Compound, Space group, Method, Remark, Result
orthorhombic strontium stannate, "Pnma, No. 62", r2SCAN+rVV10, -, net moment 0.0 μB per atom
BaMo2O5F4, P21, r2SCAN+rVV10, -, bulk modulus 43 GPa
Ni2Pt2B, "P6_3/mmc, No. 194", DFT (r2SCAN), -, volume 12 Å³ per atom
Ni2MoO6, "P-31m, No. 162", r2SCAN+U, -, shear modulus 109 GPa; Young's modulus 280 GPa
Bi15TcO8Se16, "P4mm, No. 99", r2SCAN+rVV10, -, density 8.05 g/cm³; energy above competing phases 81 meV/atom; cohesive energy 3.45 eV/atom
Ta8W11SnBi, "P4mm, No. 99", DFT (r2SCAN), with spin-orbit coupling, energy above competing phases 51 meV/atom
Rb3BO3, P21/c, hybrid DFT (HSE06), -, calculated band gap 4.2 eV
ThTeS, P-62m, DFT (r2SCAN), -, energy of formation -1.9 eV per atom
Ru4SeS7, "R-3, No. 148", DFT (r2SCAN), -, energy of formation -0.7 eV per atom
BaSrSi2N4, Pbca, hybrid DFT (HSE06), -, calculated band gap 4.1 eV
LiBaCu, "P4/nmm, No. 129", DFT (r2SCAN), -, bulk modulus 18 GPa
Ca5Ga2, C2/c, DFT (r2SCAN), -, net moment 0.0 μB per atom
CuInGaO4(110) surface, "P2/m, No. 10", DFT (r2SCAN), -, surface energy 0.9 J/m²
Sc2V3C4(120) surface, "I4/m, No. 87", DFT (r2SCAN), -, work function 3.6 eV
Ca2HfTiO6, "P2_1/c, No. 14", DFT (r2SCAN), -, energy of formation -3.5 eV per atom
Pd4Pt4Bi(110) surface, "I4/mmm, No. 139", DFT (r2SCAN), -, surface energy 1.4 J/m²
CsIr2B2, "Pmna, No. 53", r2SCAN+rVV10, -, energy of formation 0.0 eV per atom
NaAlSi, "P4/nmm, No. 129", r2SCAN+rVV10, -, shear modulus 28 GPa; Young's modulus 70 GPa
Zr2SnO5, "P2_1, No. 4", hybrid DFT (HSE06), -, calculated least direct gap 2.83 eV
Ca2CrRe2O12, "C2/c, No. 15", DFT (r2SCAN), -, volume 14 Å³ per atom
Sr3Al2P4, "C2/c, No. 15", DFT (r2SCAN), -, density 3.27 g/cm³; energy above competing phases -48 meV/atom; cohesive energy 4.10 eV/atom
AcRuO3, "Pnma, No. 62", r2SCAN+U, -, calculated band gap 1.4 eV
Li2CaMgAl2N4(22-1) surface, "P-1, No. 2", DFT (r2SCAN), -, surface energy 1.5 J/m²
ScCoSi(101) surface, "Pnma, No. 62", RPBE, -, adsorption energy of N by RPBE -0.85 eV
NaBi3O8(401) surface, "C2/m, No. 12", r2SCAN+rVV10, -, surface energy 0.7 J/m²
Cu31S16, P1, DFT (r2SCAN), -, bulk modulus 96 GPa
LaAcCoAlO6, "F-43m, No. 216", DFT (r2SCAN), -, energy of formation -3.1 eV per atom
AlB12C6N10, "Amm2, No. 38", DFT (r2SCAN), -, shear modulus 86 GPa; Young's modulus 208 GPa
Hf2Hg2N, "P-3m1, No. 164", DFT (r2SCAN), -, bulk modulus 135 GPa
Pt8Cu(411) surface, "I4/mmm, No. 139", DFT (r2SCAN), -, work function 5.5 eV
LaLuO2, "R-3m, No. 166", DFT (r2SCAN), -, net moment 0.0 μB per atom
Cu2V4O11, "C2/m, No. 12", hybrid DFT (HSE06), -, calculated least direct gap 1.29 eV; density 2.74 g/cm³; energy above competing phases 69 meV/atom